Calculated properties

formula, symmetry, case, functional, remark, energy of formation [eV]
La3Sb2S, P-3m1, "neutral S vacancy, 24-atom cell, from the pure elements", DFT-HSE06, doubtful: it includes the strain energy of another functional's geometry, 4.9
Al5P4Sb, "I-4, No. 82", "neutral P_i defect, supercell size: 40 atoms, reference: pure elements", r2SCAN+rVV10, doubtful: it includes the strain energy of another functional's geometry, 3.0
Hf2Pt3Ni3, "P63/mmc, No. 194", "neutral Vac_Pt defect, supercell size: 48 atoms, reference: pure elements", SevenNet-0 (machine-learned potential), -, 2.0
NiCN2 (nickel carbodiimide), "Cmcm, No. 63", "neutral C_Ni defect, supercell size: 32 atoms, reference: pure elements", BEEF-vdW, doubtful: it includes the strain energy of another functional's geometry, 2.9
Mg3ZnSn2O8, Imm2, "neutral Zn-on-Sn antisite, 28-atom cell, from the pure elements", MACE-MPA-0 (machine-learned potential), -, 3.6
Al2AsSb, "Pmc21, No. 26", "neutral Vac_Al defect (site 2 of 2), supercell size: 64 atoms, reference: pure elements", DFT-PBEsol, -, 2.8
A15 W3Si, "Pm-3n, No. 223", "neutral H_i defect, 32-site supercell, μ_Si at the Si-rich limit", mBEEF, doubtful: it includes the strain energy of another functional's geometry, 1.4
Sc3Cu2Zn, "P-3m1, No. 164", "neutral Vac_Zn defect, supercell size: 36 atoms, reference: pure elements", DFT-r2SCAN, -, 1.4
Li2PbGeSe4, "I-42m, No. 121", "neutral Ge_Li defect, supercell size: 32 atoms, reference: pure elements", SOGGA11, -, 3.1
Cu2HgBr3I, "Cm, No. 8", "neutral Br_I defect, supercell size: 35 atoms, reference: pure elements", DFT-r2SCAN, -, -0.2
Ti2TaNbC2, "P3m1, No. 156", "neutral Nb_i defect, supercell size: 48 atoms, reference: pure elements", PET-OMAD-S (machine-learned potential), -, 3.7
Co2GaGe, "Fm-3m, No. 225", "neutral Vac_Ge defect, supercell size: 32 atoms, reference: pure elements", DFT-PBEsol, doubtful, 1.3